formula; symmetry; case; theory; remark; result
bixbyite indium(III) oxide; #206; F_i-Mo_In, charge 0, spin 1, on the In site with 6 O at a mean 2.19 Å, about C1 symmetry, nucleus: In with 6 O at 2.13 to 2.22 Å, 3.35 Å from the atom with the most spin; HSE06; the sign means little, as η is near 1; "quadrupole coupling eQVzz/h of ¹¹⁵In 127 MHz; field-gradient asymmetry η 0.94"
InGaZnO4 (IGZO); #10; V_In-N_O, Ga and Zn ordered in rows, charge +1, spin 1/2, on the In site with 6 O at a mean 2.19 Å and the O site with 1 Ga and 3 In at a mean 2.15 Å, about C1 symmetry, nucleus: In with 6 O at 2.13 to 2.42 Å, 2.84 Å from the atom with the most spin; PBEsol on HSE06 geometries; -; "quadrupole coupling eQVzz/h of ¹¹⁵In 196 MHz; net spin on the atom (in its Voronoi cell) 0.004 electrons"